Calculated properties

LAK on r²SCAN geometries run on amorphous oxide with a metal composition of In:Ga:Zn = 2:1:1, Ga atom (with a share of the trapped electrons; neighbours O at 1.85, 1.85 and 2.00 Å; nearest metal Ga at 2.43 Å; 1.7 Å from the defect) at an O vacancy (charge 0; the missing O was bonded to 1 In and 2 Ga; nearest metals Ga at 1.1 Å, Ga at 1.7 Å, In at 2.6 Å, In at 3.0 Å and Zn at 3.3 Å) (remark: such values missed their lab check; a learned potential made the glass) finished: quadrupole interaction constant C_Q of the ⁷¹Ga nucleus = 26.7 MHz, quadrupolar asymmetry = 0.24